ordered Hf0.375Zr0.625N (P-3m1) by r²SCAN, quasi-harmonic to first order -> mean linear thermal expansion coefficient at room temperature from r2SCAN 6.0 ppm/°C, r2SCAN average linear TEC in the range 300–1000 K 7.1 ppm/°C, average Grüneisen parameter at room temperature (r2SCAN) 1.73, thermal pressure coefficient αK_T at room temperature calculated with r²SCAN 4.63 MPa/K
double perovskite calcium orthotellurate by r²SCAN, quasi-harmonic to first order -> mean linear thermal expansion coefficient at room temperature from r2SCAN 9.4 ppm/°C, r2SCAN average linear TEC in the range 300–1000 K 10.8 ppm/°C, average Grüneisen parameter at room temperature (r2SCAN) 1.39, thermal pressure coefficient αK_T at room temperature calculated with r²SCAN 3.42 MPa/K
Tm13In2 (C2/m) by r²SCAN+rVV10, quasi-harmonic to first order -> mean linear thermal expansion coefficient at room temperature from r2SCAN 9.5 ppm/°C, r2SCAN average linear TEC in the range 300–1000 K 9.8 ppm/°C, average Grüneisen parameter at room temperature (r2SCAN) 0.95, thermal pressure coefficient αK_T at room temperature calculated with r²SCAN 1.42 MPa/K
Pb3GeO8 (Immm) by r²SCAN, quasi-harmonic to first order -> mean linear thermal expansion coefficient at room temperature from r2SCAN 6.8 ppm/°C, r2SCAN average linear TEC in the range 300–1000 K 8.3 ppm/°C, average Grüneisen parameter at room temperature (r2SCAN) 1.12, thermal pressure coefficient αK_T at room temperature calculated with r²SCAN 2.87 MPa/K, coefficient of thermal expansion α_a in the a direction at room temperature calculated with r2SCAN 3.5 ppm/°C, linear thermal expansion coefficient along the b axis at room temperature (r2SCAN) 7.7 ppm/°C
rhombohedral praseodymium aluminate by r²SCAN, quasi-harmonic to first order -> mean linear thermal expansion coefficient at room temperature from r2SCAN 8.1 ppm/°C, r2SCAN average linear TEC in the range 300–1000 K 9.7 ppm/°C, average Grüneisen parameter at room temperature (r2SCAN) 1.70, thermal pressure coefficient αK_T at room temperature calculated with r²SCAN 4.83 MPa/K
Al (Fm-3m) by r²SCAN, quasi-harmonic to first order -> mean linear thermal expansion coefficient at room temperature from r2SCAN 17.05 ppm/°C, r2SCAN average linear TEC in the range 300–1000 K 18.5 ppm/°C, average Grüneisen parameter at room temperature (r2SCAN) 1.94, thermal pressure coefficient αK_T at room temperature calculated with r²SCAN 4.56 MPa/K [expt.: linear thermal expansion coefficient 25 10⁻⁶/K (at STP), Grüneisen parameter 2.09 (298 K, from thermodynamic data)]
CdTi3N2 (P63/mmc) by r²SCAN, quasi-harmonic to first order -> mean linear thermal expansion coefficient at room temperature from r2SCAN 7.79 ppm/°C, r2SCAN average linear TEC in the range 300–1000 K 8.8 ppm/°C, average Grüneisen parameter at room temperature (r2SCAN) 1.43, thermal pressure coefficient αK_T at room temperature calculated with r²SCAN 3.76 MPa/K
FeN (iron mononitride) (F-43m) by r²SCAN, quasi-harmonic to first order -> mean linear thermal expansion coefficient at room temperature from r2SCAN 1.3 ppm/°C, r2SCAN average linear TEC in the range 300–1000 K 2.5 ppm/°C, average Grüneisen parameter at room temperature (r2SCAN) 0.23, thermal pressure coefficient αK_T at room temperature calculated with r²SCAN 0.67 MPa/K
HfZr4C4 (I4/m) by r²SCAN, quasi-harmonic to first order -> mean linear thermal expansion coefficient at room temperature from r2SCAN 5.4 ppm/°C, r2SCAN average linear TEC in the range 300–1000 K 6.4 ppm/°C, average Grüneisen parameter at room temperature (r2SCAN) 1.34, thermal pressure coefficient αK_T at room temperature calculated with r²SCAN 3.03 MPa/K
Lu2BeC2 (I4/mmm) by r²SCAN, quasi-harmonic to first order -> mean linear thermal expansion coefficient at room temperature from r2SCAN 6.69 ppm/°C, r2SCAN average linear TEC in the range 300–1000 K 7.9 ppm/°C, average Grüneisen parameter at room temperature (r2SCAN) 1.03, thermal pressure coefficient αK_T at room temperature calculated with r²SCAN 2.33 MPa/K
zinc-blende beryllium selenide by r²SCAN, quasi-harmonic to first order -> mean linear thermal expansion coefficient at room temperature from r2SCAN 7.7 ppm/°C, r2SCAN average linear TEC in the range 300–1000 K 9.6 ppm/°C, average Grüneisen parameter at room temperature (r2SCAN) 0.94, thermal pressure coefficient αK_T at room temperature calculated with r²SCAN 1.79 MPa/K
RhAs2 (P21/c) by r²SCAN, quasi-harmonic to first order -> mean linear thermal expansion coefficient at room temperature from r2SCAN 7.1 ppm/°C, r2SCAN average linear TEC in the range 300–1000 K 7.5 ppm/°C, average Grüneisen parameter at room temperature (r2SCAN) 1.40, thermal pressure coefficient αK_T at room temperature calculated with r²SCAN 3.04 MPa/K
NaSrCu (Cmcm) by r²SCAN, quasi-harmonic to first order -> mean linear thermal expansion coefficient at room temperature from r2SCAN 29.5 ppm/°C, coefficient of thermal expansion α_a in the a direction at room temperature calculated with r2SCAN 12.5 ppm/°C, linear thermal expansion coefficient along the b axis at room temperature (r2SCAN) 61.9 ppm/°C, thermal expansion coefficient along the c axis at room temperature calculated with r2SCAN 14.0 ppm/°C
VCo2Ni (R-3m) by r²SCAN, quasi-harmonic to first order -> mean linear thermal expansion coefficient at room temperature from r2SCAN 10.8 ppm/°C, r2SCAN average linear TEC in the range 300–1000 K 11.8 ppm/°C, average Grüneisen parameter at room temperature (r2SCAN) 1.86, thermal pressure coefficient αK_T at room temperature calculated with r²SCAN 6.49 MPa/K
Li4Sr3Ge2N6 (C2/m) by r²SCAN, quasi-harmonic to first order -> mean linear thermal expansion coefficient at room temperature from r2SCAN 13.7 ppm/°C, r2SCAN average linear TEC in the range 300–1000 K 15.8 ppm/°C, average Grüneisen parameter at room temperature (r2SCAN) 1.46, thermal pressure coefficient αK_T at room temperature calculated with r²SCAN 3.60 MPa/K
Nb3Rh (Pm-3n) by r²SCAN, quasi-harmonic to first order -> mean linear thermal expansion coefficient at room temperature from r2SCAN 5.5 ppm/°C, r2SCAN average linear TEC in the range 300–1000 K 5.7 ppm/°C, average Grüneisen parameter at room temperature (r2SCAN) 1.48, thermal pressure coefficient αK_T at room temperature calculated with r²SCAN 3.47 MPa/K
Co2ZrAl (Fm-3m) by r²SCAN, quasi-harmonic to first order -> mean linear thermal expansion coefficient at room temperature from r2SCAN 8.63 ppm/°C, r2SCAN average linear TEC in the range 300–1000 K 9.3 ppm/°C, average Grüneisen parameter at room temperature (r2SCAN) 1.41, thermal pressure coefficient αK_T at room temperature calculated with r²SCAN 3.78 MPa/K
orthorhombic calcium hafnate (Pnma) by r²SCAN, quasi-harmonic to first order -> mean linear thermal expansion coefficient at room temperature from r2SCAN 7.9 ppm/°C, r2SCAN average linear TEC in the range 300–1000 K 9.1 ppm/°C, average Grüneisen parameter at room temperature (r2SCAN) 1.51, thermal pressure coefficient αK_T at room temperature calculated with r²SCAN 3.93 MPa/K, coefficient of thermal expansion α_a in the a direction at room temperature calculated with r2SCAN 2.3 ppm/°C, linear thermal expansion coefficient along the b axis at room temperature (r2SCAN) 9.2 ppm/°C [expt.: linear thermal expansion coefficient 7 10⁻⁶/K (283 to 1573 K)]
YNiGe (Pnma) by r²SCAN, quasi-harmonic to first order -> mean linear thermal expansion coefficient at room temperature from r2SCAN 12.5 ppm/°C, r2SCAN average linear TEC in the range 300–1000 K 13.0 ppm/°C, average Grüneisen parameter at room temperature (r2SCAN) 1.81, thermal pressure coefficient αK_T at room temperature calculated with r²SCAN 4.09 MPa/K
NdAlO3 (neodymium aluminate) (R-3c) by r²SCAN, quasi-harmonic to first order -> mean linear thermal expansion coefficient at room temperature from r2SCAN 8.0 ppm/°C, r2SCAN average linear TEC in the range 300–1000 K 9.7 ppm/°C, average Grüneisen parameter at room temperature (r2SCAN) 1.70, thermal pressure coefficient αK_T at room temperature calculated with r²SCAN 4.85 MPa/K [expt.: linear thermal expansion coefficient 10 10⁻⁶/K (trigonal, single crystal)]
Cu2SiSe2S (Cmc21) by r²SCAN, quasi-harmonic to first order -> mean linear thermal expansion coefficient at room temperature from r2SCAN 11.5 ppm/°C, r2SCAN average linear TEC in the range 300–1000 K 12.3 ppm/°C, average Grüneisen parameter at room temperature (r2SCAN) 1.34, thermal pressure coefficient αK_T at room temperature calculated with r²SCAN 2.57 MPa/K
rutile GeO2 (P42/mnm) by r²SCAN, quasi-harmonic to first order -> mean linear thermal expansion coefficient at room temperature from r2SCAN 5.3 ppm/°C, r2SCAN average linear TEC in the range 300–1000 K 7.0 ppm/°C, average Grüneisen parameter at room temperature (r2SCAN) 1.25, thermal pressure coefficient αK_T at room temperature calculated with r²SCAN 3.75 MPa/K, coefficient of thermal expansion α_a in the a direction at room temperature calculated with r2SCAN 6.9 ppm/°C, linear thermal expansion coefficient along the b axis at room temperature (r2SCAN) 6.9 ppm/°C [expt.: linear thermal expansion coefficient 4.51 10⁻⁶/K (tetragonal, 300 K, directional average), Grüneisen parameter 1.166 (rutile, 293 K, thermal, from Hill average bulk modulus, ultrasonic pulse), linear thermal expansion coefficient 7.01 10⁻⁶/K (tetragonal, in the basal plane, 300 K)]
Ni2ZnSi2 (P-3m1) by r²SCAN, quasi-harmonic to first order -> mean linear thermal expansion coefficient at room temperature from r2SCAN 11.5 ppm/°C, r2SCAN average linear TEC in the range 300–1000 K 12.4 ppm/°C, average Grüneisen parameter at room temperature (r2SCAN) 1.88, thermal pressure coefficient αK_T at room temperature calculated with r²SCAN 5.59 MPa/K
B20 manganese monosilicide by r²SCAN, quasi-harmonic to first order -> mean linear thermal expansion coefficient at room temperature from r2SCAN 9.4 ppm/°C, r2SCAN average linear TEC in the range 300–1000 K 10.4 ppm/°C, average Grüneisen parameter at room temperature (r2SCAN) 1.61, thermal pressure coefficient αK_T at room temperature calculated with r²SCAN 4.89 MPa/K